Formula & Space group & Functional & Remark & Mixing energy relative to TiSi$_{3}$O$_{8}$ and Hf$_{3}$TiO$_{8}$ in the Immm structure [meV/atom] \\
\hline
TiHfSi$_{2}$O$_{8}$ & Imm2 & GGA-PBEsol & doubtful: the cell and its end members may not have kept one structure & 79.18 \\